Q: What does DFT-r2SCAN give for the recoil ejection of Ge from the surface of bare Ge(111), with adatoms and rest atoms (2×2) (kick along the outward normal to the Ge atom, which has 3 Ge-Ge bonds to the surface and lies 0.73 Å below the highest atom, 1.66 nm² cell at 0 K)?
A: The mean length of its Ge-Ge bonds to the surface (before the kick) is 2.48 Å.